First-principles data

Crystal	Space group	Theory	Remark	Result
Be₂BPN₄	Pc, No. 7	DFT (r2SCAN)	-	formation energy -1.2 eV per atom
Rh₂Ir₂Si₃As	P2₁/c, No. 14	DFT (r2SCAN)	-	theoretical band gap 0.0 eV
Y₃Be₂P₄N₁₁	P4bm, No. 100	PBE0	-	volume 11 Å³ per atom
ordered ZnSn₀.₅Ge₀.₅N₂	Pna2₁, No. 33	r2SCAN+rVV10	-	net magnetic moment 0.0 μB per atom
(111)-oriented Ru₂HfAl surface	Fm3̄m, No. 225	DFT (r2SCAN)	-	surface energy 2.7 J/m²
(001)-oriented Hf₇RuO₁₆ surface	P1, No. 1	DFT (r2SCAN)	may be polar	surface energy 1.6 J/m²
AcCoO₃	Imma, No. 74	r2SCAN+U	-	largest atomic moment 2.03 μB; magnetisation 0.39 T; size of the spin polarisation at Fermi level 100 %; lead of parallel spins over the best other order 112 meV per magnetic atom
ordered GaSb₀.₂₅As₀.₇₅	P4̄3m, No. 215	r2SCAN+rVV10	-	shear modulus 43 GPa; Young's modulus 108 GPa